First-principles data

Task: estimate the DFT-HSE06 result for the (100) face of CuIrS2 (No. 10) (slab thickness = 17.7 Å).
Answer: surface energy per unit area 0.8 J/m^2

Task: estimate the DFT-PBEsol result for the (100) face of TaMoSi (No. 62) (slab thickness = 10.2 Å).
Answer: work function φ 3.7 eV

Q: What does PBEsol+DMFT give for a neutral Sn-on-Fe antisite in FeCoSn4 (No. 97) (supercell size: 24 atoms)?
A: The largest long-lived d-shell local moment in the paramagnetic state is 1.147 μ_B and the max. d-shell μ_inst is 2.029 μ_B.

Task: estimate the DFT-HSE06 result for a neutral Zn-on-Au antisite (next to 2 Ag, 3 Au and 7 Zn) in Au5Ag2Zn5 (No. 12) (36-site supercell, all Δμ = 0 relative to the elemental phases) (remark: doubtful: it includes the strain energy of another functional's geometry).
Answer: defect formation energy 0.3 eV

Task: estimate the DFT-HSE06 result for a film, in (10-11) orientation, of BaGa3 (t ≈ 7 Å, outermost Ga atoms replaced with Sn).
Answer: calculated band gap Eg 0.0 eV

Task: estimate the DFT-r2SCAN result for a neutral La vacancy defect (next to 3 Rh) in La8Rh3Co (No. 166) (supercell size: 24 atoms).
Answer: DOS within ~0.4 eV of EF 0.884 states/eV per atom

Q: What does PET-OMat-S (machine-learned potential) give for Sc2Au4ZnGa (No. 166)?
A: The Hill-averaged shear modulus GH is 15.08 GPa, the polycrystalline Young's modulus (Hill) is 43.20 GPa, the single-crystal elastic constant C11 is 138.5 GPa, the single-crystal elastic constant C12 is 94.34 GPa, the single-crystal elastic constant C13 is 85.23 GPa and the single-crystal elastic constant C33 is 146.2 GPa.

Task: estimate the HSE03 result for the (100) surface of Ca4Pd2N (I4/mmm) (11.7 Å film) (remark: doubtful: the k-mesh, or the interpolation on it, may be too coarse).
Answer: DOS within ~0.2 eV of EF 0.373 states/eV per atom

Q: What does DFT (LDA) give for an atomically thin sheet of SnSe5 (No. 12) (1L nanosheet) (remark: doubtful: it includes the strain energy of another functional's geometry)?
A: The formation enthalpy is 0.0 eV atom⁻¹.

Task: estimate the TASK result for Li2AlGaSeTe3 (No. 1).
Answer: me* 0.56 m₀

Q: What does DFT-HSE06 give for neutral interstitial H in AlBAs2 (No. 1) (supercell size: 24 atoms)?
A: The calculated largest Eg near the Fermi energy is 1.089 eV and the calculated E_LUMO − E_HOMO is 0.000 eV.

Task: estimate the DFT-HSE06 result for the (10-10) face of Cs2KI3 (No. 164) (slab thickness = 13.6 Å).
Answer: ionisation energy 6.0 eV

Task: estimate the TASK result for an atomically thin sheet of PbZnTe2 (No. 156) (1L nanosheet).
Answer: harmonic average of the effective mass of holes over crystal directions 1.059 m₀

Task: estimate the DFT-r2SCAN result for Cd substituting for In in InAl5As6 (C2) (1 in 4).
Answer: lattice parameter along the a axis 12.84 Å, lattice parameter b 5.755 Å, lattice parameter c 8.103 Å, mean dopant-site bond length (CN = 4) 2.616 Å and relative change in volume per atom -0.059 %

Q: What does PET-OMAD-S+D3(BJ) (machine-learned potential) give for SrMg5Te2Se4 (C2)?
A: The formation enthalpy is -1.2 eV atom⁻¹.

Q: What does DFT-r2SCAN give for LuMn4Al8 (No. 12)?
A: The DOS within ~0.4 eV of EF is 0.564 states/eV per atom.